Computed values

Compound	Space group	System	Functional	Remark	Result
AgBSe2	C2/m	-	PET-MAD-S 1.6 (machine-learned potential)	without LO-TO splitting	highest Γ-point phonon frequency 936 cm^-1
La2NSeF	C2/m, monoclinic	-	r2SCAN meta-GGA	-	CBM effective mass 1.04 m_0
Sr2IrH5	I4mm	-	r2SCAN meta-GGA	-	formation energy -0.70 eV per atom
WRhPt	Imm2, orthorhombic	-	MS-PBEl	-	formation energy -0.34 eV per atom
SiC	P63/mmc, hexagonal	-	TPSS	doubtful: it includes the strain energy of another functional's geometry	energy relative to the P63mc phase 814.1 meV per atom
ZnSiN2	P3m1, trigonal	-	mTASK	-	CBM effective mass 0.26 m_0
NaInSTe	Cc	-	r2SCAN meta-GGA	without LO-TO splitting	highest Γ-point phonon frequency 314 cm^-1
Ba2LaNbO6	I4/m, tetragonal	-1.6% uniaxial strain parallel to [100]	r2SCAN meta-GGA	without LO-TO splitting	highest Γ-point phonon frequency 771 cm^-1
ZnCdO4	P21/c, monoclinic	-	PBEsol+D3(BJ)	-	formation energy -0.90 eV per atom
Ti2CuB2	P4/mbm, tetragonal	-	rMS-RPBEl	-	atomic volume 10.8 A^3/atom
ZrTiS4	P2/m, monoclinic	-	rVV10	without LO-TO splitting	highest Γ-point phonon frequency 332 cm^-1
TlAsF6	R-3, rhombohedral	-	QSGW	-	calculated smallest direct gap 9.776 eV
Cr2SiMoC4	P3m1, trigonal	-	DFT-LDA	doubtful: it includes the strain energy of another functional's geometry	formation energy 0.45 eV per atom
AuPO4	C2/c	-	r2SCAN meta-GGA	-	GH 18.61 GPa; Young's modulus (Voigt–Reuss–Hill average) 46.99 GPa; ν_VRH 0.263; polycrystalline P-wave velocity 3.175 km s⁻¹; transverse elastic wave velocity in the polycrystal 1.801 km s⁻¹
ZnN2F2	C2/m, monoclinic	at a pressure of 2 GPa	HSE06+D3(BJ)	without LO-TO splitting	highest Γ-point phonon frequency 2490 cm^-1
Co2Si	Fm-3m, cubic	-	WC	-	total magnetic moment per atom 0.11 μ_B/atom